Computed values

B3Nb3N8 (P-6, hexagonal); PET-OMAD-S (machine-learned potential); formation enthalpy -0.62 eV atom⁻¹
Zn2SSe (P3m1, trigonal), +3% strain applied along the [11-20] axis; r2SCAN meta-GGA; direction-averaged hole mass mh (harmonic mean) 0.432 m₀; strain energy per atom 4.941 meV per atom; σ_uniaxial (tensile > 0) 2.516 GPa
PdPtSi (P-62m, hexagonal); PET-OMat-S (machine-learned potential); minimum optical phonon frequency ω_min at the Γ point (imaginary modes negative) 42.39 cm⁻¹
CuZn (Pm-3m), on the lattice of AuZn; DFT (PBEsol); mean nearest-neighbour (NN) spacing 2.710 Å; ⟨d⟩ from the Cu site to its 8 NNs 2.710 Å